orthorhombic YAsTe (space group Pnma), +1.5% shear strain between [001] and [100] by TASK (remark: doubtful: the cells may differ in a second way, such as a distortion that only some of them made, so their differences needn't come from the stated change) -> reflectance at 589 nm 40.23 %, refractive index at 589 nm 3.986, extinction coefficient at 589 nm 1.348, refractive index at 193 nm 1.637, extinction coefficient at 193 nm 2.287
tetragonal FeSr2AsO6 (space group I4/m), no spin by LDA -> reflectance at 589 nm 11.07 %, refractive index at 589 nm 1.683, extinction coefficient at 589 nm 0.609, refractive index at 193 nm 2.318, extinction coefficient at 193 nm 0.270
monoclinic Bi2SbS2 (space group C2/m), on the lattice of Bi2AsS2 by PBEsol -> reflectance at 589 nm 55.76 %, refractive index at 589 nm 5.245, extinction coefficient at 589 nm 2.902, refractive index at 193 nm 0.856, extinction coefficient at 193 nm 2.050
orthorhombic CdB2O4 (space group Cccm) by HSE06+BSE -> reflectance at 589 nm 9.470 %, refractive index at 589 nm 1.889
tetragonal Al4InN2P3 (space group I-4m2) by r2SCAN+D4 -> reflectance at 589 nm 24.64 %, refractive index at 589 nm 2.959, extinction coefficient at 589 nm 0.184, refractive index at 193 nm 2.201, extinction coefficient at 193 nm 2.398
lithium niobate-type ZnGeO3, -2.4% biaxial strain in the (11-20) plane, other dimensions held by HSE06+BSE -> reflectance at 589 nm 11.51 %, refractive index at 589 nm 2.027
tetragonal magnesium telluride MgTe (space group P4_2/mnm) by HSE06+BSE -> reflectance at 589 nm 21.50 %, refractive index at 589 nm 2.729
hexagonal niobium indium gallium carbide Nb4InGaC2 (space group P-6m2) by LDA -> reflectance at 589 nm 48.54 %, refractive index at 589 nm 3.939, extinction coefficient at 589 nm 2.495, refractive index at 193 nm 2.118, extinction coefficient at 193 nm 2.659
orthorhombic vanadium oxide VO2 (space group Pbcn) by SCAN+rVV10 -> reflectance at 589 nm 13.00 %, refractive index at 589 nm 1.887, extinction coefficient at 589 nm 0.585, refractive index at 193 nm 1.891, extinction coefficient at 193 nm 1.244 [experiment: VO2 (P21/c): refractive index = 2.51 (at 630 nm)]
tetragonal scandium cobalt carbide ScCoC2 (space group P4/nmm) by r2SCAN -> reflectance at 589 nm 51.97 %, refractive index at 589 nm 2.822, refractive index at 193 nm 1.592
monoclinic Ni2Pd2TiZr2As4 (space group Pm), +3% biaxial strain in the (001) plane by LAK -> reflectance at 589 nm 49.95 %, refractive index at 589 nm 3.489, extinction coefficient at 589 nm 2.781, refractive index at 193 nm 1.828, extinction coefficient at 193 nm 1.965
tetragonal tungsten chromium oxide W3CrO12 (space group I4mm) by PBEsol -> reflectance at 589 nm 30.50 %, refractive index at 589 nm 2.958, refractive index at 193 nm 1.000, extinction coefficient at 193 nm 1.441
HfSn2 (space group Cmcm), +4.5% shear strain between [001] and [010] by r2SCAN-L -> reflectance at 589 nm 56.85 %, refractive index at 589 nm 3.938, extinction coefficient at 589 nm 3.481, refractive index at 193 nm 0.857, extinction coefficient at 193 nm 2.751
tetragonal Y-Ru-In compound YRuIn5 (space group P4/mmm) by PBEsol -> reflectance at 589 nm 54.19 %, refractive index at 589 nm 3.546, extinction coefficient at 589 nm 3.208, refractive index at 193 nm 0.901, extinction coefficient at 193 nm 2.405
CrIrTe (space group Cmcm), at 4 GPa by r2SCAN+D3(BJ) -> reflectance at 589 nm 56.19 %, refractive index at 589 nm 5.016, extinction coefficient at 589 nm 3.099, refractive index at 193 nm 1.505, extinction coefficient at 193 nm 1.972
tetragonal V-Cu-Cd compound VCuCd2 (space group P4/mmm) by PBEsol -> reflectance at 589 nm 60.78 %, refractive index at 589 nm 3.650, extinction coefficient at 589 nm 3.950, refractive index at 193 nm 0.907, extinction coefficient at 193 nm 1.991
alpha-WB (space group I41/amd), +4.5% uniaxial strain along [100], other dimensions held by PBEsol -> reflectance at 589 nm 62.86 %, refractive index at 589 nm 3.550, extinction coefficient at 589 nm 4.187, refractive index at 193 nm 2.107, extinction coefficient at 193 nm 2.506
cubic perovskite PbSnO3 (space group Pm-3m) by G0W0+BSE -> reflectance at 589 nm 18.65 %, refractive index at 589 nm 2.520
cubic inverse perovskite Ca3GeO, +3% biaxial strain in the (001) plane, other dimensions held by LDA -> reflectance at 589 nm 39.39 %, refractive index at 589 nm 3.335, extinction coefficient at 589 nm 1.794, refractive index at 193 nm 0.812, extinction coefficient at 193 nm 1.396
cubic Mg-Ta-Ir compound MgTaIr2 (space group Fm-3m) by N12 -> reflectance at 589 nm 45.60 %, refractive index at 589 nm 3.485, extinction coefficient at 589 nm 2.347, refractive index at 193 nm 1.475, extinction coefficient at 193 nm 2.341
CaIrSn2 (space group Cmcm) by r2SCAN -> reflectance at 589 nm 45.89 %, refractive index at 589 nm 3.153, extinction coefficient at 589 nm 2.462, refractive index at 193 nm 1.563, extinction coefficient at 193 nm 2.283
hexagonal InHf4C2Sb (space group P-6m2) by r2SCAN+rVV10 -> reflectance at 589 nm 50.55 %, refractive index at 589 nm 2.558, extinction coefficient at 589 nm 2.834, refractive index at 193 nm 1.818, extinction coefficient at 193 nm 2.189
TiNb3S8 (space group P-3m1) by r2SCAN+rVV10 -> reflectance at 589 nm 37.84 %, refractive index at 589 nm 2.140, extinction coefficient at 589 nm 1.978, refractive index at 193 nm 1.652, extinction coefficient at 193 nm 2.145
monoclinic Sr-Ir compound Sr2Ir (space group C2/m) by r2SCAN -> reflectance at 589 nm 40.09 %, refractive index at 589 nm 2.554, extinction coefficient at 589 nm 2.103, refractive index at 193 nm 1.030, extinction coefficient at 193 nm 1.198
orthorhombic Ga3In3AsSb5 (space group Pmm2) by BEEF-vdW -> reflectance at 589 nm 77.32 %, refractive index at 589 nm 2.305, extinction coefficient at 589 nm 5.452, extinction coefficient at 193 nm 2.257
YLu2Au3 (space group P4/mmm), on the lattice of YSc2Au3 by OFR2 -> reflectance at 589 nm 61.11 %, refractive index at 589 nm 1.079, extinction coefficient at 589 nm 2.603, refractive index at 193 nm 1.895, extinction coefficient at 193 nm 2.127
Hg2Cd2S3Te (space group P4mm) by r2SCAN -> reflectance at 589 nm 28.67 %, refractive index at 589 nm 2.936, extinction coefficient at 589 nm 0.986, refractive index at 193 nm 1.667, extinction coefficient at 193 nm 1.715
orthorhombic cadmium magnesium selenide CdMgSe2 (space group Pmmn) by HSE06 -> reflectance at 589 nm 25.21 %, refractive index at 589 nm 2.989, refractive index at 193 nm 2.356, extinction coefficient at 193 nm 1.518
tetragonal Ga2InZn3Co8Ti2 (space group I4/mmm) by PBEsol -> reflectance at 589 nm 57.12 %, refractive index at 589 nm 3.482, extinction coefficient at 589 nm 3.520, refractive index at 193 nm 1.786, extinction coefficient at 193 nm 2.032
cubic W-Pb compound W3Pb (space group Pm-3n) by r2SCAN -> reflectance at 589 nm 55.03 %, refractive index at 589 nm 4.560, refractive index at 193 nm 1.859, extinction coefficient at 193 nm 2.358
cubic VBaO3 by PBEsol (remark: doubtful) -> reflectance at 589 nm 11.31 %, refractive index at 589 nm 1.990, extinction coefficient at 589 nm 0.188, refractive index at 193 nm 1.982, extinction coefficient at 193 nm 0.978
tetragonal Cr-Rh-Pb compound CrRh2Pb (space group I4/mmm), +2% biaxial strain in the (001) plane by LDA -> reflectance at 589 nm 57.51 %, refractive index at 589 nm 3.301, extinction coefficient at 589 nm 3.546, refractive index at 193 nm 1.588, extinction coefficient at 193 nm 2.111